Simulation summary

When a neutral antimony-on-indium antisite defect in ordered In$_{0.5}$Ga$_{0.5}$As$_{0.5}$Sb$_{0.5}$ in Pmm2 (32-atom supercell, referenced to the pure elements) is calculated with DFT-PBEsol, the E$_{f}$ is 1.35 eV.